DFT results

crystal, space group, theory, result
SrPdGa3, No. 63, DFT (r2SCAN), "Ga a-axis RMS displacement at 298 K 0.093 Å; Ga rms displacement from equilibrium along b, ⟨u_b²⟩^(1/2), at 298 K 0.096 Å; root-mean-square displacement of gallium along the c axis at 298 K 0.095 Å"
hexagonal BaI2, -, r2SCAN+rVV10, root-mean-square displacement of barium along the c axis at 298 K 0.149 Å; square root of the mean-square displacement (MSD) of Ba along an axis normal to c at 298 K 0.142 Å; root-mean-square displacement of iodine along the c axis at 298 K 0.149 Å; square root of the mean-square displacement (MSD) of I along an axis normal to c at 298 K 0.147 Å